Simulation summary

| Formula | Symmetry | Case | Method | Remark | Result |
|---|---|---|---|---|---|
| Me-amd adsorbed on Ru(10-15) | - | Me-amd: N,N'-dimethylacetamidinate | rev-vdW-DF2 | - | shortest bond from adsorbate N to surface Ru 2.03 Å; longest C-N bond length within the adsorbate 1.46 Å; C-C bond length within the adsorbate 1.51 Å |
| Pt2Te3 | R-3m | - | r²SCAN | without dispersion, so weakly bound layers or chains may lie too far apart | lattice constant a (hexagonal axes) 4.020 Å; lattice constant c (hexagonal axes) 53.360 Å |